DFT-LDA run on Pb2ZrTiO6 (space group Amm2), +2% uniaxial strain along [100] finished: a-axis lattice constant = 4.066 Å, length of lattice vector b = 7.921 Å, length of lattice vector c = 8.167 Å, ρ = 8.200 g/cm3, average nearest-neighbor distance ⟨d_NN⟩ = 2.030 Å, shortest Zr–X distance (X in the first shell) = 1.973 Å
CHGNet 0.3.0 (machine-learned potential) run on cubic CoAl3 (space group Pm-3m, cubic), -3% uniaxial strain parallel to [111] finished: strain energy per atom = 5.040 meV/atom, uniaxial tensile stress (negative in compression) = -4.104 GPa
DFT (PBEsol) run on cubic LiNi (space group Pm-3m, cubic) finished: E_f = 0.24 eV/atom
DFT (PBEsol) run on monoclinic GeSi3O8 (space group C2, monoclinic), +1.2% (001) biaxial strain finished: average electron effective mass = 0.60 m0
DFT (PBEsol) run on tetragonal RuMoSi4 (space group P4/mmm, tetragonal) finished: mean atomic volume = 14.8 Å3/atom
PBE+D3(BJ) run on trigonal Mo4S5Se3 (space group P3m1, trigonal) finished: E_f = -0.87 eV/atom
DFT (PBEsol) run on CaSn3Se2S2 (space group P4/mmm), +2% biaxial strain in the (001) plane, other dimensions held finished: average nearest-neighbor distance ⟨d_NN⟩ = 2.919 Å, shortest Ca–X distance (X in the first shell) = 2.919 Å, maximum first-shell bond length around calcium = 2.975 Å
optB88-vdW run on trigonal VMo7N8 (space group P3m1, trigonal) finished: electronic density of states near the Fermi level (within about 0.4 eV) = 0.441 states/eV per atom
PET-MAD-S 1.6+D3(BJ) (machine-learned potential) run on AlBNAs (space group P-6m2) (remark: doubtful: it relaxed to a cell whose proportions differ from the given one's by over 8%) finished: lowest optical phonon frequency at Γ (imaginary shown as negative) = 37.73 cm⁻¹
DFT (PBEsol) run on monoclinic MoRuPt4Si6 (space group Pm, monoclinic), +2.25% [010]/[001] shear strain finished: electronic density of states near the Fermi level (within about 0.4 eV) = 0.288 states/eV per atom, strain energy per atom = 2.881 meV/atom, shear stress σ_s = 2.848 GPa
LAK run on hexagonal YPt4B (space group P6/mmm, hexagonal), using the YNi4B cell parameters finished: calculated energy gap = 0.00 eV
PBE+D3(BJ) run on trigonal WMo2VS8 (space group P3m1, trigonal), +1.5% (0001) biaxial strain finished: mean atomic volume = 17.5 Å3/atom
r2SCAN meta-GGA run on AuCu3Sn4 (space group C2/m), +0.8% biaxial strain in the (001) plane finished: mean atomic volume = 19.9 Å3/atom
DFT (PBEsol) run on Sr2FeNbO6 (space group P4/mmm), +1.5% biaxial strain in the (110) plane finished: total magnetic moment per atom = 0.38 μB per atom
TPSS run on tetragonal GeScGaSe4 (space group I-4m2, tetragonal), using the GeScSbSe4 cell parameters finished: electronic density of states near the Fermi level (within about 0.2 eV) = 0.322 states/eV per atom
DFT (PBE) run on monoclinic NaLiTaNbO6 (space group C2, monoclinic), +1% (100) biaxial strain finished: maximum first-shell bond length around sodium = 2.469 Å, ε_zz (z normal to the (100) plane) = -0.436 %